MS-B86bl run on BaRhIrSn₂ (space group No. 129) (remark: doubtful: the k-mesh, or the interpolation on it, may be too coarse) finished: average DOS within approximately ±0.2 eV of the Fermi level = 0.651 states/eV per atom